- low-density amorphous structure of InGaZnO$_4$ at 5.53 grams per cubic centimetre, O atom (neighbours Zn at 1.90 Å (which has 4 O), Ga at 1.96 Å (6 O), In at 2.09 Å (6 O)), pristine, quenched model 7, 1 eV broadening, energies calibrated against the measured ZnO peak: r2SCAN with a full core hole (remark: not checked against measurements; a learned potential made the glass) σ$_{peak}$ (O K-edge absorption, 1st of 5 peaks) 1.03 Mb, O K-edge XANES peak height (absolute cross section, 2nd of 5 peaks) 0.61 Mb, absolute height of the 3rd of 5 oxygen K-edge absorption peaks 0.64 Mb, O K-edge XAS peak cross-section (peak 4 of 5) 0.68 Mb, O K-edge XAS peak cross-section (peak 5 of 5) 0.42 Mb